{"compound": "TlBSe3", "space_group": "No. 9", "method": "HSEsol", "ΔEf [eV/atom]": -0.28}
{"compound": "Sr2NiTeO6", "space_group": "No. 225", "method": "r2SCAN+U", "net magnetization [μ_B/atom]": 0.00}